Simulation summary

Mo₂W₇ [P3̄m1, No. 164] | EAM (force field) (remark: without LO-TO splitting) | top zone-centre optical mode 242 cm^-1
Ga₂Al₂As₃Sb [C2, No. 5] | DFT (r2SCAN) (remark: without LO-TO splitting) | top zone-centre optical mode 354 cm^-1
ZrRhNiCu [Pmmm, No. 47], uniaxial strain ∥ [001]: +4.5% | PET-OMAD-S (machine-learned potential) (remark: without LO-TO splitting) | top zone-centre optical mode 224 cm^-1
Ba₂HfS₄ [I4/mmm, No. 139] | DFT-PBEsol (remark: without LO-TO splitting) | top zone-centre optical mode 374 cm^-1